Computed values

Compound; Space group; Case; Theory; Result; experiment
TiFe2BaO6; #146; -; r2SCAN meta-GGA; "unit-cell parameter a 5.342 Å; length of lattice vector c 14.30 Å; density 5.538 g/cm3; mean nearest-neighbor separation 2.012 Å; smallest first-neighbour distance of oxygen 1.923 Å; longest center-to-vertex distance in the O coordination polyhedron 2.194 Å"; -
CsTlCrO3; Cmcm; -; PBE+U; "unit-cell parameter a 5.925 Å; cell length b 15.25 Å; length of lattice vector c 5.484 Å"; -
Pt5Fe2Gd3Sb4; #12; -; PBE+U; "unit-cell parameter a 16.36 Å; cell length b 4.237 Å; length of lattice vector c 10.70 Å; angle between the a and c axes of the conventional cell 129.9 °"; -
CoAl; P213; -; DFT (PBEsol); "unit-cell parameter a 4.545 Å; density 6.080 g/cm3; mean nearest-neighbor separation 2.360 Å; smallest first-neighbour distance of aluminum 2.360 Å; longest center-to-vertex distance in the Al coordination polyhedron 2.811 Å"; CoAl (B2, Pm-3m): density 6.14 g/cm³ (from lattice parameters)
Cs3ClBr2; P-6m2; -; DFT (PBE); "unit-cell parameter a 4.998 Å; length of lattice vector c 13.37 Å; density 3.409 g/cm3; mean nearest-neighbor separation 3.629 Å"; -
1T-RhTe2; P-3m1; -; rVV10; "unit-cell parameter a 3.992 Å; length of lattice vector c 5.554 Å; density 7.758 g/cm3; mean nearest-neighbor separation 2.701 Å"; a = 3.92, c = 5.41 Å (CdI2 type, high-temperature), density 8.26 g/cm³ (X-ray density)
Ru4Ge3C; R3; +0.5% uniaxial strain along [0001]; DFT (PBE); "unit-cell parameter a 7.062 Å; length of lattice vector c 7.748 Å; density 9.441 g/cm3; mean nearest-neighbor separation 2.193 Å; smallest first-neighbour distance of carbon 2.045 Å; longest center-to-vertex distance in the C coordination polyhedron 2.125 Å"; -
CuIrAs2I2; #14; -; PBE+D3(BJ); "unit-cell parameter a 6.419 Å; cell length b 6.306 Å; length of lattice vector c 6.356 Å; density 8.512 g/cm3; mean nearest-neighbor separation 2.550 Å; angle between the a and c axes of the conventional cell 90.69 °"; -
Ge3Si; P-3m1; -0.8% uniaxial strain along [0001]; DFT (PBE); "unit-cell parameter a 4.016 Å; length of lattice vector c 13.07 Å; density 4.474 g/cm3; mean nearest-neighbor separation 2.447 Å; smallest first-neighbour distance of germanium 2.437 Å; longest center-to-vertex distance in the Ge coordination polyhedron 2.482 Å"; -
Pb2SSe; #38; -; rev-vdW-DF2; "unit-cell parameter a 4.388 Å; cell length b 4.215 Å; length of lattice vector c 11.84 Å; density 7.970 g/cm3; mean nearest-neighbor separation 2.779 Å; shortest Pb nearest-neighbor distance 2.710 Å"; -
CsK2; P63/mmc; -3% biaxial strain in the (0001) plane; DFT-LDA; "unit-cell parameter a 8.214 Å; length of lattice vector c 14.56 Å; density 1.648 g/cm3; mean nearest-neighbor separation 4.366 Å; smallest first-neighbour distance of cesium 4.830 Å; longest center-to-vertex distance in the Cs coordination polyhedron 5.453 Å"; -
WSnO5; #8; (001)-plane biaxial strain: +1.5%; r2SCAN meta-GGA; "unit-cell parameter a 12.71 Å; cell length b 7.267 Å; length of lattice vector c 7.110 Å; density 6.982 g/cm3; mean nearest-neighbor separation 1.904 Å; smallest first-neighbour distance of tin 1.912 Å"; -